Computed values

Task: estimate the r2SCAN on r2SCAN+rVV10 geometries result for an unsupported (111) nanosheet comprising 6 cationic layers of orthorhombic Pca21-Hf0.5Zr0.5O2 (polar axis c, Hf and Zr in alternate planes, with 1 × (OH⁻ added on the positive face and H⁺ added on the negative face), doped with 2 Gd for Hf and 1 O vacancy per 45 Å² cell, dopants in the middle layers) (remark: not checked against measurements; the doped film is only metastable).
Answer: solution energy with chemical potentials set by bixbyite-type Gd2O3 and m-HfO2 0.239 eV per Gd